C6H10Cl4N4Sn in P-1 was studied in r2SCAN+D3(BJ), where its V/N equals 13 Å3/atom.
FrAgSnCl2F4 in C2 was studied in DFT-PBEsol, where its V/N equals 25 Å3/atom.